Simulation summary

Mg$_{3}$WO$_{6}$ [No. 148]
functional: r2SCAN
density: 5.38 g/cc
energy relative to the most stable decomposition products: 33 meV/atom
cohesive energy: 5.76 eV atom⁻¹

catangasite (Ca$_{3}$Ga$_{3}$TaSi$_{2}$O$_{14}$)
functional: r2SCAN
density: 4.63 g/cc
energy relative to the most stable decomposition products: 4 meV/atom
cohesive energy: 6.03 eV atom⁻¹
expt.: density 4.63 g/cm³ (langasite type, single crystal, 298 K)